Simulation summary

When C on S's site next to Ti on Mo's site in 2H-MoS2 (P63/mmc) (2H polytype, at the measured lattice, charge 0, Cs symmetry) is calculated with r2SCAN, the mean distance from C to 2 Mo neighbours (for the defect's C) is 1.991 Å and the net spin moment is 0 μB.